Computed values

According to r2SCAN, MgCa3O (Pm-3m) has a bulk modulus of 44 GPa. According to r²SCAN+rVV10, Ga2MgGe2 (P-3m1) has a bulk modulus of 62 GPa.